## amorphous As13Ge48Te39
r2SCAN+rVV10 results
remark: a learned potential made the glass
harmonic heat capacity at 100 K: 0.196 J g⁻¹ K⁻¹
harmonic heat capacity at 150 K: 0.228 J g⁻¹ K⁻¹
harmonic heat capacity at 200 K: 0.242 J g⁻¹ K⁻¹
harmonic heat capacity at 250 K: 0.250 J g⁻¹ K⁻¹
harmonic heat capacity at room temperature: 0.254 J g⁻¹ K⁻¹
harmonic heat capacity at 400 K: 0.258 J g⁻¹ K⁻¹

## amorphous Hf54La46 oxide
r2SCAN+rVV10 results
remark: a learned potential made the glass
harmonic heat capacity at 100 K: 0.138 J g⁻¹ K⁻¹
harmonic heat capacity at 150 K: 0.197 J g⁻¹ K⁻¹
harmonic heat capacity at 200 K: 0.241 J g⁻¹ K⁻¹
harmonic heat capacity at 250 K: 0.272 J g⁻¹ K⁻¹
harmonic heat capacity at room temperature: 0.294 J g⁻¹ K⁻¹
harmonic heat capacity at 400 K: 0.321 J g⁻¹ K⁻¹

## B19Fe55P18Zr8 glass
r2SCAN results
remark: a learned potential made the glass
harmonic heat capacity at 500 K: 0.509 J g⁻¹ K⁻¹
harmonic heat capacity at 600 K: 0.519 J g⁻¹ K⁻¹

## B15Cr5Fe80 glass
r2SCAN results
remark: a learned potential made the glass
harmonic heat capacity at 100 K: 0.238 J g⁻¹ K⁻¹
harmonic heat capacity at 150 K: 0.335 J g⁻¹ K⁻¹
harmonic heat capacity at 200 K: 0.392 J g⁻¹ K⁻¹
harmonic heat capacity at 250 K: 0.426 J g⁻¹ K⁻¹
harmonic heat capacity at room temperature: 0.448 J g⁻¹ K⁻¹
harmonic heat capacity at 400 K: 0.473 J g⁻¹ K⁻¹

## amorphous Si84Al10Mg6 oxide
r2SCAN+rVV10 results
remark: a learned potential made the glass
harmonic heat capacity at 100 K: 0.265 J g⁻¹ K⁻¹
harmonic heat capacity at 150 K: 0.418 J g⁻¹ K⁻¹
harmonic heat capacity at 200 K: 0.548 J g⁻¹ K⁻¹
harmonic heat capacity at 250 K: 0.656 J g⁻¹ K⁻¹
harmonic heat capacity at room temperature: 0.747 J g⁻¹ K⁻¹
harmonic heat capacity at 400 K: 0.885 J g⁻¹ K⁻¹

## amorphous Si0.79B0.1N0.11 (ρ = 2.330 g/cm³)
r2SCAN+rVV10 results
remark: a learned potential made the glass
harmonic heat capacity at 500 K: 0.891 J g⁻¹ K⁻¹
harmonic heat capacity at 600 K: 0.922 J g⁻¹ K⁻¹

## amorphous In0.37Mg0.27Sn0.19W0.17O1.715
r2SCAN+rVV10 results
remark: a learned potential made the glass
harmonic heat capacity at 500 K: 0.463 J g⁻¹ K⁻¹
harmonic heat capacity at 600 K: 0.479 J g⁻¹ K⁻¹

## B35Ni50Ta15 glass
r2SCAN results
remark: a learned potential made the glass
harmonic heat capacity at 500 K: 0.380 J g⁻¹ K⁻¹
harmonic heat capacity at 600 K: 0.390 J g⁻¹ K⁻¹

## amorphous As0.5Sb0.2Te0.3
r2SCAN+rVV10 results
remark: a learned potential made the glass
harmonic heat capacity at 500 K: 0.246 J g⁻¹ K⁻¹
harmonic heat capacity at 600 K: 0.247 J g⁻¹ K⁻¹

## amorphous Zr0.88Y0.12OxNy (N/(N+O) = 0.23)
r2SCAN+rVV10 results
remark: a learned potential made the glass
harmonic heat capacity at 500 K: 0.520 J g⁻¹ K⁻¹
harmonic heat capacity at 600 K: 0.536 J g⁻¹ K⁻¹

## amorphous Mg0.35Si0.3B0.27Al0.08OxNy (N/(N+O) = 0.2)
r2SCAN+rVV10 results
remark: a learned potential made the glass
harmonic heat capacity at 100 K: 0.274 J g⁻¹ K⁻¹
harmonic heat capacity at 150 K: 0.450 J g⁻¹ K⁻¹
harmonic heat capacity at 200 K: 0.600 J g⁻¹ K⁻¹
harmonic heat capacity at 250 K: 0.723 J g⁻¹ K⁻¹
harmonic heat capacity at room temperature: 0.824 J g⁻¹ K⁻¹
harmonic heat capacity at 400 K: 0.975 J g⁻¹ K⁻¹

## B7Co77Ta16 glass
r2SCAN results
remark: a learned potential made the glass
harmonic heat capacity at 100 K: 0.181 J g⁻¹ K⁻¹
harmonic heat capacity at 150 K: 0.240 J g⁻¹ K⁻¹
harmonic heat capacity at 200 K: 0.272 J g⁻¹ K⁻¹
harmonic heat capacity at 250 K: 0.290 J g⁻¹ K⁻¹
harmonic heat capacity at room temperature: 0.301 J g⁻¹ K⁻¹
harmonic heat capacity at 400 K: 0.314 J g⁻¹ K⁻¹

## amorphous Al0.5Y0.38Zr0.12O1.56
r2SCAN+rVV10 results
remark: a learned potential made the glass
harmonic heat capacity at 100 K: 0.201 J g⁻¹ K⁻¹
harmonic heat capacity at 150 K: 0.321 J g⁻¹ K⁻¹
harmonic heat capacity at 200 K: 0.419 J g⁻¹ K⁻¹
harmonic heat capacity at 250 K: 0.494 J g⁻¹ K⁻¹
harmonic heat capacity at room temperature: 0.550 J g⁻¹ K⁻¹
harmonic heat capacity at 400 K: 0.625 J g⁻¹ K⁻¹

## amorphous C0.62H0.21Si0.17 (ρ = 2.788 g/cm³)
r2SCAN+rVV10 results
remark: a learned potential made the glass; the glass is under strong stress
harmonic heat capacity at 500 K: 1.21 J g⁻¹ K⁻¹
harmonic heat capacity at 600 K: 1.36 J g⁻¹ K⁻¹

## amorphous Co65Nb20Si15
r2SCAN results
remark: a learned potential made the glass
harmonic heat capacity at 500 K: 0.394 J g⁻¹ K⁻¹
harmonic heat capacity at 600 K: 0.398 J g⁻¹ K⁻¹

## amorphous Si56Mg44 oxynitride with 21% N
r2SCAN+rVV10 results
remark: a learned potential made the glass
harmonic heat capacity at 100 K: 0.258 J g⁻¹ K⁻¹
harmonic heat capacity at 150 K: 0.432 J g⁻¹ K⁻¹
harmonic heat capacity at 200 K: 0.577 J g⁻¹ K⁻¹
harmonic heat capacity at 250 K: 0.695 J g⁻¹ K⁻¹
harmonic heat capacity at room temperature: 0.789 J g⁻¹ K⁻¹
harmonic heat capacity at 400 K: 0.926 J g⁻¹ K⁻¹

## amorphous Ge41Se59
r2SCAN+rVV10 results
remark: a learned potential made the glass
harmonic heat capacity at 500 K: 0.320 J g⁻¹ K⁻¹
harmonic heat capacity at 600 K: 0.322 J g⁻¹ K⁻¹

## Al16B15Co20Fe49 glass
r2SCAN results
remark: a learned potential made the glass
harmonic heat capacity at 500 K: 0.526 J g⁻¹ K⁻¹
harmonic heat capacity at 600 K: 0.535 J g⁻¹ K⁻¹

## amorphous H0.39Si0.22N0.21C0.18 (ρ = 2.007 g/cm³)
r2SCAN+rVV10 results
remark: a learned potential made the glass
harmonic heat capacity at 500 K: 1.33 J g⁻¹ K⁻¹
harmonic heat capacity at 600 K: 1.46 J g⁻¹ K⁻¹

## amorphous Si0.79Mg0.13Al0.08O1.83
r2SCAN+rVV10 results
remark: a learned potential made the glass
harmonic heat capacity at 500 K: 0.985 J g⁻¹ K⁻¹
harmonic heat capacity at 600 K: 1.05 J g⁻¹ K⁻¹

## amorphous Zn50In40Sn10 oxide
r2SCAN+rVV10 results
remark: a learned potential made the glass
harmonic heat capacity at 500 K: 0.471 J g⁻¹ K⁻¹
harmonic heat capacity at 600 K: 0.484 J g⁻¹ K⁻¹

## amorphous Hf0.59Ge0.22Ta0.19O2.095
r2SCAN+rVV10 results
remark: a learned potential made the glass
harmonic heat capacity at 100 K: 0.129 J g⁻¹ K⁻¹
harmonic heat capacity at 150 K: 0.190 J g⁻¹ K⁻¹
harmonic heat capacity at 200 K: 0.238 J g⁻¹ K⁻¹
harmonic heat capacity at 250 K: 0.274 J g⁻¹ K⁻¹
harmonic heat capacity at room temperature: 0.302 J g⁻¹ K⁻¹
harmonic heat capacity at 400 K: 0.338 J g⁻¹ K⁻¹

## B16Fe77Si7 glass
r2SCAN results
remark: a learned potential made the glass
harmonic heat capacity at 500 K: 0.504 J g⁻¹ K⁻¹
harmonic heat capacity at 600 K: 0.513 J g⁻¹ K⁻¹

## Ni76P14Ta10 glass
r2SCAN results
remark: a learned potential made the glass
harmonic heat capacity at 100 K: 0.201 J g⁻¹ K⁻¹
harmonic heat capacity at 150 K: 0.269 J g⁻¹ K⁻¹
harmonic heat capacity at 200 K: 0.306 J g⁻¹ K⁻¹
harmonic heat capacity at 250 K: 0.326 J g⁻¹ K⁻¹
harmonic heat capacity at room temperature: 0.339 J g⁻¹ K⁻¹
harmonic heat capacity at 400 K: 0.353 J g⁻¹ K⁻¹